* SrPu2O4 [No. 62], neutral V_Sr center: r2SCAN total magnetic moment change ΔM upon vacancy formation 0.35 μ_B
* wurtzite-derived beryllium silicon nitride, neutral V_N center: r2SCAN total magnetic moment change ΔM upon vacancy formation 1 μ_B
* Pb5Ir3O14 [No. 166], neutral V_O center: r2SCAN total magnetic moment change ΔM upon vacancy formation 0.00 μ_B
* Fe2NiAl3 [No. 47], neutral V_Fe center: r2SCAN total magnetic moment change ΔM upon vacancy formation 2.23 μ_B
* ZnMn12Al7Si11O44(AsO4) [No. 1], neutral V_O center: r2SCAN+U total magnetic moment change ΔM upon vacancy formation 0.00 μ_B
* Sr10As2S7 [No. 14], neutral V_S center: r2SCAN total magnetic moment change ΔM upon vacancy formation 0.00 μ_B
* Lu2YN3 [No. 164], neutral V_N center: r2SCAN total magnetic moment change ΔM upon vacancy formation 0.00 μ_B
* Cs6Cu12ScTi2Mo2ReTe8Se12S4 [Pm], neutral Cu vacancy: r2SCAN total magnetic moment change ΔM upon vacancy formation 0.00 μ_B
* ZnSc2Se4 [No. 62], neutral V_Se center: r2SCAN total magnetic moment change ΔM upon vacancy formation 0.00 μ_B
* Ba4Sr8Ca4LaAsS16 [I4/m], neutral S vacancy: r2SCAN+rVV10 total magnetic moment change ΔM upon vacancy formation 0.00 μ_B
* skutterudite Sn3Ir2S3, neutral V_Ir center: r2SCAN total magnetic moment change ΔM upon vacancy formation 1 μ_B
* AgTaSiO5 [No. 15], neutral V_O center: HSE06 total magnetic moment change ΔM upon vacancy formation 0.00 μ_B
* TlGdSe2 [R-3m], neutral Se vacancy: r2SCAN total magnetic moment change ΔM upon vacancy formation 0.00 μ_B
* RbZr2N3 [No. 164], neutral V_N center: r2SCAN total magnetic moment change ΔM upon vacancy formation 0.00 μ_B
* Li3FeAl2O6 [No. 12], neutral V_O center: r2SCAN+U total magnetic moment change ΔM upon vacancy formation 2 μ_B
* Ca8AuB5N10 [No. 123], neutral V_N center: r2SCAN (remark: unsure) total magnetic moment change ΔM upon vacancy formation 0.00 μ_B
* Sr23SiO24 [Pm], neutral Sr vacancy: r2SCAN total magnetic moment change ΔM upon vacancy formation 0.00 μ_B
* OsPt2Sb2As2Te2 [No. 29], neutral V_Sb center: r2SCAN+rVV10 total magnetic moment change ΔM upon vacancy formation 0.91 μ_B
* pyrochlore Pb2Os2O7, neutral V_O center: r2SCAN total magnetic moment change ΔM upon vacancy formation 0.00 μ_B
* ZrPd3 [P63/mmc], neutral Pd vacancy: r2SCAN total magnetic moment change ΔM upon vacancy formation 0.00 μ_B
* RhTc2O6 [No. 136], neutral V_O center: r2SCAN total magnetic moment change ΔM upon vacancy formation 0.10 μ_B
* Ca3VO4 [No. 65], neutral Va_V center: r2SCAN+U total magnetic moment change ΔM upon vacancy formation 1 μ_B
* BaSr3Ga2Nb2O12 [No. 72], neutral V_O center: r2SCAN total magnetic moment change ΔM upon vacancy formation 0.00 μ_B
* Sr2Pa2O7 [No. 4], neutral V_O center: r2SCAN total magnetic moment change ΔM upon vacancy formation 1.03 μ_B